PW91 predicts that the (110) surface of TaTi (Pm-3m) (11.6 Å film) has a work function of 4.56 eV.
DFT (PBEsol) gives CoPtAl$_{2}$ (010) (Pmc2$_{1}$) (20.6 Å film) a surface energy of 2.17 J/m2.
WC predicts that a neutral vacant Sn site (Va$_\text{Sn}$) (6-fold site) in Sn$_{2}$SO$_{3}$ (R-3m) (24-atom cell) has a net spin moment of the cell of 3.998 μB and a largest spin moment on one atom of 0.504 μB.
DFT (PBEsol) predicts that RhCo (11-20) (P-6m2) (7.9 Å film) has a net moment of 1.28 μB/atom.